First-principles data

r2SCAN meta-GGA predicts that the (001) surface of Ta3Sb [P4/nmm] has a surface energy of 0.12 J/m^2.